First-principles data

With r2SCAN with HSE06 band edges, we obtain for Ti2N on AlN(000-1) (remark: this method failed its lab check) a Φ_Bn of 2.13 eV and a Φ_Bp of 3.48 eV.
Calculations on Fm-3m Mg2Si(111) contacted by Cmcm HfTe5(010) with r2SCAN+rVV10 with HSE06 band edges (remark: this method failed a lab check: a barrier's change between two metals on one substrate) yield a Φ_Bn of 0.53 eV and a Φ_Bp of 0.01 eV.
Calculations on Y2In/AlGaN2(10-10) with r2SCAN with HSE06 band edges (remark: this method failed its lab check) yield a Φ_Bn of 1.92 eV and a Φ_Bp of 2.26 eV.
With r2SCAN+rVV10 with HSE06 band edges, we obtain for C2/m ZnV2O6(001) contacted by Fm-3m Pt(110) (remark: this method failed a lab check: a barrier's change between two metals on one substrate) a Φ_Bn of 1.03 eV and a Φ_Bp of 2.56 eV.
Calculations on F-43m CdTe(110) contacted by Pm-3m MgAu(110) with r2SCAN+rVV10 with HSE06 band edges (remark: this method failed a lab check: a barrier's change between two metals on one substrate) yield a Φ_Bn of 0.29 eV and a Φ_Bp of 1.00 eV.
Calculations on SnP3/GaN(0001) with r2SCAN with HSE06 band edges (remark: this method failed its lab check) yield a Φ_Bn of 0.70 eV and a Φ_Bp of 2.45 eV.
Calculations on a film of amorphous Ta0.9Sn0.1O2.45 on 4H-SiC with r2SCAN with hybrid band edges (remark: a learned potential made the glass; this method failed a lab check: barrier for electrons) yield a CBO (Ta0.9Sn0.1O2.45 relative to 4H-SiC) of 0.52 eV.
Calculations on NbGe2/CdSe(10-10) with r2SCAN with HSE06 band edges (remark: this method failed a lab check: a barrier's change between two contacts on one III–V crystal; this method failed a lab check: a barrier's change between two nitrides or other such compounds on Si or Ge) yield a Φ_Bn of -0.28 eV and a Φ_Bp of 1.70 eV.